Simulation summary

With r²SCAN+rVV10, we obtain for the reaction Ir(MeCp)(chd) → Ir(chd)* + MeCp* (Ir(MeCp)(chd) = (1,3-cyclohexadiene)(methylcyclopentadienyl)iridium) at a full inhibitor layer of aniline (bound by aniline → C6H6N* + ½ H2; 5.4 per nm²), less one molecule per cell, on pristine Cu(111) (1.48 nm² supercell) (remark: not checked against measurements; a surface atom is drawn up, over an unknown barrier; from a constrained structure, not a true saddle; the inhibitors move aside, over an unknown barrier) a transition-state energy relative to the separated reactants of 2.64 eV, a barrier height measured from the adsorbed state of 3.27 eV and a shift of the transition-state energy by the inhibitor, inhibited less uninhibited surface, each at its best site of 2.67 eV.

Calculations on the reaction O-H* + Hf(NMe2)4 → O-Hf(NMe2)3* + HNMe2 (Hf(NMe2)4 = tetrakis(dimethylamido)hafnium) at a full inhibitor layer of 1-hexyne (bound by BuCCH + OH* → C6H9* + H2O; 5.0 per nm²) on amorphous HfO2 with 6.7×10¹⁴ OH/cm² (1.19 nm² supercell) with rev-vdW-DF2//r²SCAN+rVV10 (remark: not checked against measurements; from a constrained structure, not a true saddle; one patch of a glass that a learned potential made) yield a transition-state energy relative to the separated reactants of 5.12 eV, a barrier height measured from the adsorbed state of 5.81 eV and a shift of the transition-state energy by the inhibitor, inhibited less uninhibited surface, each at its best site of 6.79 eV.